compound, space group, system, functional, result, measured
ScAlTe2H2, "Pmm2, no. 25", at 4 GPa, DFT-PBEsol, length of lattice vector a 3.380 Å; unit-cell edge length b 3.874 Å; c-axis lattice parameter 7.214 Å; crystallographic density Dx 5.786 g/cc; avg. NN distance rNN 2.203 Å; shortest H–neighbor distance in the first coordination shell 1.820 Å, -
Zr3GeO8, I-42m, +2% uniaxial strain along [110], HSE06@PBE, calculated VBM–CBM gap 5.9 eV, -
CaC2-type lanthanum dicarbide, -, -, DFT (r2SCAN), D(E) averaged from about 0.2 eV below to about 0.2 eV above EF 0.322 states/eV per atom; mean Fermi speed 7.553 10⁵ m/s, -
HfTiCN, R3m, -, DFT-PBE, formation enthalpy -1.3 eV/atom, -
hexagonal tantalum disilicide, -, -, MACE-MPA-0 (machine-learned potential), formation enthalpy -0.5 eV/atom, formation enthalpy -27.9 kcal/mol (298 K)
MoRhIr2, "P3m1, no. 156", -, DFT-PBEsol, formation enthalpy -0.1 eV/atom, -
Pt2AgCu5, "Cmmm, no. 65", -1.5% biaxial strain in the (010) plane, SevenNet-l3i5 (machine-learned potential), energy difference ΔE with respect to the unstrained lattice 3.478 meV atom⁻¹; avg. in-plane stress (+ = tension) -2.820 GPa, -
La2SSe2, "P-6m2, no. 187", "-1.5% biaxial strain in the (10-10) plane, other dimensions held", DFT-PBEsol, calculated minimum direct band gap 1.484 eV, -
LaFeTi2O6, "I-42m, no. 121", -, DFT-PBEsol, volume 11 Å³ per atom, -
InGaAlAs3, "P63mc, no. 186", -, DFT (r2SCAN), elastic stiffness coefficient c13 31.23 GPa; elastic stiffness coefficient c33 147.5 GPa; elastic stiffness coefficient c44 30.70 GPa; Poisson's ratio (Voigt–Reuss–Hill average) 0.263; empirically estimated Vickers hardness 5.720 GPa; longitudinal wave speed cL in a polycrystal 4.901 km s⁻¹, -
Ta2TiW2C5, "C2/m, no. 12", -, DFT (LDA), calculated VBM–CBM gap 0.0 eV, -
Sr3Ti2SnO9, "P4/mmm, no. 123", -, hybrid DFT (HSE06), calculated minimum direct band gap 3.702 eV, -
HfNbSnO6, "Imm2, no. 44", -, optB88-vdW+U, D(E) averaged from about 0.2 eV below to about 0.2 eV above EF 0.146 states/eV per atom, -
Ru7Co, "Amm2, no. 38", +1% uniaxial strain along [001], GFN1-xTB (tight binding), energy difference ΔE with respect to the unstrained lattice 1.363 meV atom⁻¹; uniaxial tensile stress (negative in compression) 3.053 GPa, -
antiperovskite Sc3AlC, Pm-3m, -, DFT-PBEsol, formation enthalpy -0.6 eV/atom, -
MgZnO2, "P3m1, no. 156", P3m1 order with 50% unlike pairs, DFT-PBE, energy relative to the P3m1 ordering with 17% unlike pairs -5.875 meV atom⁻¹, -